Calculated properties

r²SCAN predicts that a Ga1 Ge2 Ni3 Si3(010) slab (Imm2) (no spin) has an E<sub>surf</sub> of 1.09 J m-2.
HSE06 gives scheelite SrWO<sub>4</sub> (I4<sub>1</sub>/a) a theoretical E<sub>g</sub> of 6.06 eV.
PBEsol gives the Sc-W-Re compound Sc<sub>3</sub>WRe<sub>5</sub> (R-3m) a modulus of rigidity of 81 GPa and a Young's modulus of 217 GPa.
LDA gives the Pd-Hg compound Pd<sub>5</sub>Hg (Cm) a total magnetic moment per atom of 0.00 μ_B/atom.
HSE06+D3 predicts that gallium aluminum telluride (GaAlTe<sub>2</sub>) (R3m) has a theoretical E<sub>g</sub> of 0.95 eV.
r2SCAN+rVV10 predicts that the Li-Ni-Cu-Bi compound Li<sub>7</sub>Ni<sub>8</sub>CuBi<sub>8</sub> (Fm-3m) has a V/N of 17.6 Å³/atom.
HSE06 predicts that thulium vanadium oxide (Tm<sub>2</sub>V<sub>2</sub>O<sub>7</sub>) (Fd-3m) has a V/N of 10.9 Å³/atom.
r²SCAN gives the K-Ba-Pt compound K<sub>6</sub>Ba<sub>2</sub>Pt<sub>15</sub> (R-3m) an E<sub>form</sub> of -0.44 eV per atom.
r²SCAN gives As3 Fe3 Ge1 Mn1 (Pm) a D<sub>calc</sub> of 7.47 g/cc, an energy relative to competing phases of 76 meV per atom, an energy of cohesion of 3.83 eV per atom and a DOS(E<sub>F</sub>) of 0.44 per eV per atom.
r²SCAN gives La2GaN2 (P4/nmm) an E<sub>form</sub> of -1.26 eV per atom.
r2SCAN+rVV10 predicts that Br6 Ca3 O1 (P-3) has a total magnetic moment per atom of 0.00 μ_B/atom.
r2SCAN+rVV10 predicts that the (11-20) facet of erbium palladium silicide (Er<sub>6</sub>Pd<sub>2</sub>Si) (P-62m) has an E<sub>surf</sub> of 1.25 J m-2.